Computed values

H4 In3 Se4 Tl1 [P1] was studied in MACE-MPA-0+D3(BJ) (machine-learned potential), where its compression modulus equals 11 GPa. Ag4 Pt1 Sn1 [C2/m] was studied in LDA (remark: doubtful: it includes the strain energy of another functional's geometry), where its formation energy per atom equals -0.04 eV per atom. Within HSE06, Ag2 Ba1 Se4 Si1 [I-42m] (+1.5% biaxial strain in the (001) plane, other dimensions held) is found to have a calculated E_g^dir of 2.023 eV, a strain energy per atom of 4.175 meV atom⁻¹ and a mean in-plane stress σ_∥ (positive = tensile) of 1.612 GPa. Hf1 O4 Zn2 [C2/m] was studied in MACE-MPA-0 (machine-learned potential), where its compression modulus equals 123 GPa. Within HSE06, Cs3 H8 Pd2 Rb1 [P-4] is found to have a calculated band-gap energy of 4.22 eV. AuAsCO [P21/m] (on the lattice of AgAsCO) was studied in rVV10, where its lowest zone-center optical phonon frequency (negative if imaginary) equals 33.97 cm-1. CaP2N4 [Cc] was studied in PET-OMat-S (machine-learned potential), where its Voigt–Reuss–Hill shear modulus equals 62.91 GPa, its aggregate Young's modulus Y (VRH) equals 157.2 GPa, its isotropic Poisson ratio (VRH) equals 0.249, its polycrystalline P-wave velocity equals 7.753 km s⁻¹, its transverse acoustic velocity v_T in polycrystalline form equals 4.479 km s⁻¹ and its Θ_D (elastic) equals 647.4 K. lithium zirconium chloride [R-3] was studied in rVV10 (remark: without LO-TO splitting), where its highest optical phonon frequency at Γ equals 335 cm-1. Within HSE12s, Cr1 Hf4 [I4/m] (on the lattice of Hf4W) is found to have a density of electronic states g(E) within roughly 0.2 eV on either side of the Fermi level of 0.734 states/eV per atom. Within LDA, Cl4 Cs2 Rb1 Tl1 [I4/mmm] (remark: doubtful: it includes the strain energy of another functional's geometry) is found to have a formation energy referenced to the I4/mmm phases of Rb3TlCl4 and Cs3TlCl4 of 6.312 meV atom⁻¹. Within r²SCAN+SOC, C4 Si1 Ti2 W1 [P3m1] is found to have a density of electronic states g(E) within roughly 0.2 eV on either side of the Fermi level of 0.276 states/eV per atom. Ba1 Ni4 Si4 Sr3 [I4mm] (at 4 GPa) was studied in HSEsol+SOC, where its density of electronic states g(E) within roughly 0.4 eV on either side of the Fermi level equals 0.491 states/eV per atom.